{"formula": "clean m-HfO2(-111)", "case": "one impact of a neutral 5 eV F atom, normally incident, aimed 0.80 Å from O at depth 1.2 Å and 1.59 Å from Hf at depth 1.2 Å, substrate temperature 0 K, depths relative to the highest substrate atom, negative above it", "xc": "r2SCAN molecular dynamics", "remark": "the total energy wasn't well conserved; one trajectory, not a mean", "ΔE_pot at 1.2 fs [eV]": -0.24, "ΔE_pot at 9.8 fs [eV]": -0.44, "ΔE_pot at 18.2 fs [eV]": -0.73, "ΔE_pot at 26.6 fs [eV]": -0.69, "ΔE_pot at 35.6 fs [eV]": 0.99, "ΔE_pot at 41.1 fs [eV]": 1.98}
{"formula": "bare W(100)", "case": "one impact of a neutral 15 eV He atom, incident along the normal, on a line that passes 0.90 Å from W at the top and 1.31 Å from W 1.5 Å below the top, slab at 0 K, depths below the host's highest atom, negative above it", "xc": "r2SCAN molecular dynamics", "remark": "one trajectory, not a mean", "ΔE_pot at 81.8 fs [eV]": 0.61}
{"formula": "Br-terminated Si(100)-(2×1) (one Br per dimer atom)", "case": "one impact of a neutral 15 eV Ar atom, incident along the normal, aimed at a point 0.1 Å from the middle of the widest gap between the top atoms, on a line that passes 1.90 Å from Si 1.2 Å below the top and 0.15 Å from Si 2.5 Å below the top, slab at 0 K, depths below the host's highest atom, negative above it", "xc": "r2SCAN molecular dynamics", "remark": "the total energy wasn't well conserved; one trajectory, not a mean", "ΔE_pot at 1.3 fs [eV]": -0.04, "ΔE_pot at 8.9 fs [eV]": 0.01, "ΔE_pot at 16.6 fs [eV]": 0.33, "ΔE_pot at 24.4 fs [eV]": 1.22, "ΔE_pot at 32.5 fs [eV]": 2.25, "ΔE_pot at 40.8 fs [eV]": 2.20}
{"formula": "clean Pt(111)", "case": "one impact of a neutral 6.8 eV Xe atom, approach at 45° from perpendicular, extrapolated incoming path passing two first-layer Pt atoms at 1.84 and 1.91 Å, target temperature 0 K, depth increasing inward from the highest host atom", "xc": "r2SCAN molecular dynamics", "remark": "one trajectory, not a mean", "ΔE_pot at 113 fs [eV]": 2.10, "ΔE_pot at 134.2 fs [eV]": 1.88, "ΔE_pot at 189.1 fs [eV]": 1.74, "ΔE_pot at 242.4 fs [eV]": 1.70, "ΔE_pot at 295.2 fs [eV]": 1.56, "ΔE_pot at 348.2 fs [eV]": 0.90}
{"formula": "α-cristobalite SiO2(101) with 4.9 OCH3 per nm²", "case": "recoil ejection of O(CH3) from the surface, single 7.224 eV recoil event, entire O(CH3) fragment knocked perpendicularly away from the surface, initially held by 1 O–Si bond with its O atom 1.83 Å lower than the highest atom, lateral cell area 1.63 nm², 0 K", "xc": "r2SCAN molecular dynamics", "ΔE_pot at 177.69 fs [eV]": 6.17}